First-principles data

According to DFT (r2SCAN), orthorhombic Ca2FeCrO5 (Pnma, #62) has a Neel temperature of 339 K, a mean field temperature of 651 K, a Curie Weiss temperature of -659 K, a magnon bandwidth of 86 meV, a fastest magnon speed of 30 km/s and a slowest magnon speed of 20 km/s.
According to DFT (r2SCAN), Mg2Ir5InB2 (P4/mbm) has a reflectance (450 nm) of 46 %, a reflectance (550 nm) of 46 %, a reflectance (633 nm) of 46 % and a reflectance (650 nm) of 46 %.
At the DFT (r2SCAN) level, monoclinic ZnIn6Sn (C2/m, #12) shows an absorption of a small sphere in water (400 to 700 nm) of 3.7 μm²/μm³ and an absorption of a small sphere in water (700 to 1350 nm) of 1.3 μm²/μm³.
According to DFT (r2SCAN), triclinic Y4Zr3O12 (P1, #1) has an electron mass (at 21° from a) of 1.7 m_e, an electron mass (at 42° from b) of 2.6 m_e and an electron mass (at 35° from the normal to the ac plane) of 5.3 m_e.
At the r2SCAN+rVV10 level, monoclinic Ba2CuAs2 (C2/m, #12) shows a shear modulus of 30.7 GPa, a Young's modulus of 76.5 GPa, a Poisson ratio of 0.24, a density of 5.84 g/cm³, a hydrostatic bulk modulus of 49.8 GPa and a universal anisotropy index of 0.24.
According to DFT (r2SCAN), orthorhombic CaPtCuAl5 (Imm2, #44) has an interband ε2 (3 eV) of 17 and an interband ε2 (5 eV) of 5.2.
At the DFT (r2SCAN) level, monoclinic BaLaN4 (C2, #5) shows a colour CIELAB (L*) of 76, a colour CIELAB (a*) of 5, a colour CIELAB (b*) of 29 and a colour CIELAB (C*) of 29.
At the DFT (r2SCAN) level, hexagonal Yb7Au3 (P6_3mc, #186) shows a shear modulus of 12.6 GPa, a Young's modulus of 34.0 GPa, a Poisson ratio of 0.35, a density of 10.5 g/cm³, a hydrostatic bulk modulus of 38.5 GPa and a universal anisotropy index of 0.21.